{"compound": "Ge2Si10H3", "system": "2D form", "method": "HSE", "computed VBM–CBM gap [eV]": 1.3}
{"compound": "ordered Hg0.4Zn0.6S0.8Se0.2", "space_group": "I-4m2, #119", "system": "(100) slab, 7.9 Å film", "method": "r²SCAN", "E_vac − E_CBM [eV]": 4.3}